{"formula": "Bi at the Σ11 (332)[1-10] symmetric tilt grain boundary in bcc Mo", "case": "substituting for Mo 2.5 Å from the boundary plane, one solute atom per 0.93 nm²", "xc": "r²SCAN", "remark": "this method missed its lab check", "segregation energy from a substitutional site in bulk Mo (negative if bound) [eV]": -1.16}